DFT results

We ran PBEsol on lithium indium telluride [P4/mmm] and found that its energy relative to the R-3m ordering is 46.65 meV atom⁻¹.
When Co2ZrH4 [I41/a] is calculated with MACE-MPA-0 (machine-learned potential), the softest optical mode frequency at q = 0 (negative if unstable) is 90.32 cm^-1.
We ran PBEsol on ordered CdSe0.5S0.5 [Pmn21] ((001) plane strained biaxially by +1.5%) and found that its directional harmonic mean hole mass ⟨1/mh*⟩⁻¹ is 0.179 m_e.
We ran PBE on Pb2ZrTiO6 [P4mm] (-3% uniaxial strain along [110]) and found that its volume per atom is 14.6 Å3/atom.
When Mg3SeTe2 [P-3m1] is calculated with MACE-MPA-0 (machine-learned potential), the C44 is 27.35 GPa.
We ran PBEsol on tin monophosphide [P-3m1] and found that its C13 is 37.95 GPa, its C33 is 74.85 GPa, its C44 is 21.80 GPa, its Hill-averaged Poisson ratio is 0.340, its longitudinal acoustic velocity (polycrystalline average) is 3.800 km/s and its isotropic aggregate VS is 1.873 km/s.
As measured, unstrained SnS2 (2H, P-3m1) has a band gap of 2.2 eV (indirect). We ran HSE06 on 2H-tin disulfide [P-3m1] (uniaxial strain ∥ [1-100]: +1%, transverse dimensions constant) and found that its calculated band gap Eg is 1.84 eV.
As measured, unstrained Co2Ge (hexagonal, P63/mmc) has a band gap of 0 eV (metallic, no gap). When Co2Ge [Pnma] (-1.5% uniaxial strain along [100]) is calculated with PBE, the calculated band gap Eg is 0.00 eV.
When MoTa6 [C2/m] is calculated with r²SCAN, the volume per atom is 17.7 Å3/atom.
We ran PBEsol on AgCo [P-6m2] (magnetic moments reversed on every other (10-10) plane) and found that its volume per atom is 13.7 Å3/atom.
We ran CHGNet 0.3.0 (machine-learned potential) on ordered Hf0.4Ti0.6N [R-3m] and found that its volume per atom is 10.5 Å3/atom.
We ran PBE on CsO3Cl [R3m] ((11-20) plane strained biaxially by -1.5%) and found that its calculated band gap Eg is 5.35 eV.